Crystal; Case; Functional; Remark; BE relative to gas-phase atomic H (E_F − E_V = 0 in Si, positive = favorable binding) [eV]
Si₂N dangling-bond center near the Si(001)–Si3N4 interface after H addition; at a depth of 0.7 Å in the Si from interface 1; HSE; "one site in one model; a lower structure may be missing; includes a wider rearrangement of the stack; this method missed its lab check"; 4.31